Relaxed structures from a DFT study of a free-standing 0.48 nm diameter [110] nanowire of Ta2Si (I4/mcm); 10 atoms per repeat

They can include metastable forms, forms that only their symmetry keeps from distorting, and reference structures, such as a clean host or a free molecule. Many lattices were held, and may come from another functional.

A wire (4 Si and 6 Ta atoms), relaxed in PBEsol:
10
Lattice="8.7257 0 0 0 16.1 0 0 -8.05 13.943" pbc="T F F"
Ta 6.544 4.025 5.711
Si 0.125 2.809 6.317
Si 4.238 2.809 6.317
Si 0.125 5.241 6.317
Si 4.238 5.241 6.317
Ta 2.181 4.025 7.235
Ta 6.544 2.053 7.333
Ta 6.544 5.997 7.333
Ta 5.199 4.025 8.418
Ta 7.889 4.025 8.418

A wire (4 Si and 6 Ta atoms), relaxed in r2SCAN:
10
Lattice="8.7257 0 0 0 16.1 0 0 -8.05 13.943" pbc="T F F"
Ta 6.544 4.025 5.709
Si 0.118 2.81 6.315
Si 4.245 2.81 6.315
Si 0.118 5.24 6.315
Si 4.245 5.24 6.315
Ta 2.181 4.025 7.234
Ta 6.544 2.04 7.332
Ta 6.544 6.01 7.332
Ta 5.195 4.025 8.424
Ta 7.893 4.025 8.424

A wire (4 Si and 6 Ta atoms, spin-polarized), relaxed in r2SCAN:
10
Lattice="8.7257 0 0 0 16.1 0 0 -8.05 13.943" pbc="T F F"
Ta 6.544 4.025 5.727
Si 0.101 2.788 6.312
Si 4.262 2.788 6.312
Si 0.101 5.262 6.312
Si 4.262 5.262 6.312
Ta 2.181 4.025 7.16
Ta 6.544 2.032 7.352
Ta 6.544 6.018 7.352
Ta 5.18 4.025 8.437
Ta 7.908 4.025 8.437
